First-principles data

According to DFT (LDA), an isolated sheet of WS2 has a calculated smallest direct gap of 2.005 eV.
According to DFT (r2SCAN), a sheet of InGaS2 (two layers, turned 180°, S over a hollow) (remark: doubtful) has an ionization energy of 6.6 eV.
At the PET-OMat-S (machine-learned potential) level, hexagonal PdPtAu2 in P-6m2 (SL with (m, n) = (4, 4)) shows a formation energy of 0.0 eV/atom.
At the DFT (r2SCAN) level, RuCoNi in P3m1 (remark: doubtful: it includes the strain energy of another functional's geometry) shows a formation energy of 0.2 eV/atom.